Formula; Symmetry; Theory; Result
Li3IrF7; Cm; r2SCAN meta-GGA; "electron effective mass me* along the b direction 27 m0; electron effective mass along a 33 m0"
K₂Na₃O₁₀P₃; C2/c; r2SCAN meta-GGA; "second-order elastic constant C11 88.7 GPa; second-order elastic constant C12 25.0 GPa; second-order elastic constant C13 20.2 GPa; second-order elastic constant C22 79.6 GPa; second-order elastic constant C23 13.6 GPa; second-order elastic constant C33 97.1 GPa"
C₁₄H₁₆N₂NiO₆; P2₁/c; r2SCAN+rVV10; magnetic polarization J 0.071 T
F₁₀K₄ORu₂; I4/mmm; r2SCAN meta-GGA; in-plane (ab) hole effective mass 8.9 m0
RbGdTe4; P4/nbm; r2SCAN+rVV10; "in-plane (ab) hole effective mass 0.31 m0; c-axis hole mass mh,c 41 m0"
Ga₂SbY₅; I4/mcm; r2SCAN meta-GGA; formation energy -0.8 eV per atom
Ce₃Li₃S₈Ti; R3̄m; r2SCAN meta-GGA; "ħω_p 0.39 eV; RMS Fermi velocity 0.67 ×10⁵ m/s; product of electrical resistivity ρ and carrier mean free path λ 329 ×10⁻¹⁶ Ω m²; minimum plasma frequency 0.13 eV; largest principal plasma frequency 0.47 eV; ρλ along the most favorable axis 237 ×10⁻¹⁶ Ω m²"
BaCaMg; P4/nmm; r2SCAN meta-GGA; "avg. Bader vol. (Ba) 42.0 Å3; avg. Bader vol. (Ca) 24.5 Å3; avg. Bader vol. (Mg) 69.7 Å3"
Bi₂Cs₃KNa₂; P3m1; r2SCAN+rVV10 shifted to the HSE06 gap; "computed absorption edge offset above Eg 0.28 eV; direct absorption edge (α = 10 μm⁻¹) 1.69 eV; direct optical absorption coefficient α at λ = 589 nm 33 per μm; ideal solar cell efficiency for a 0.5 μm thick absorber with direct absorption only 13.6 %"
CaCl₉Ge₂Rb₃; P3̄m1; r2SCAN+rVV10 shifted to the HSE06 gap; "direct absorption edge (α = 1 μm⁻¹) 3.34 eV; computed absorption edge offset above Eg 0.08 eV; direct absorption edge (α = 10 μm⁻¹) 3.62 eV; direct optical absorption coefficient α at λ = 589 nm 0.00 per μm; ideal solar cell efficiency for a 0.5 μm thick absorber with direct absorption only 2.1 %"
F₇Rb₃U; Cm; r2SCAN+U; V/N 22 Å³ per atom
Li2MnSnBr6; R3; r2SCAN+U+rVV10; "in-plane (ab) hole effective mass 1.5 m0; c-axis hole mass mh,c 3.0 m0"